Crystal & Symmetry & System & Functional & Remark & Result \\
\hline
intermetallic Ti$_{2}$WMoCo$_{8}$ & No. 156 & - & optB88-vdW & - & electronic DOS in a window of about ±0.4 eV centered on the Fermi energy 1.512 states/eV per atom; spin polarization near the Fermi level -16.56 %; maximum site-projected spin moment 0.990 μB \\
zinc aluminate spinel & - & strained +1.5% in shear between [001] and [110] & r2SCAN & - & electron effective mass m* 0.37 m_0 \\
Sr$_{2}$Ca$_{2}$Mg$_{2}$P$_{2}$BiSb & No. 8 & - & HSE06 & doubtful: it includes the strain energy of another functional's geometry & formation energy per atom -1.06 eV atom⁻¹ \\
Cs$_{2}$Al$_{2}$Se$_{3}$S & No. 6 & - & PBEsol & - & calculated lowest direct bandgap 2.955 eV \\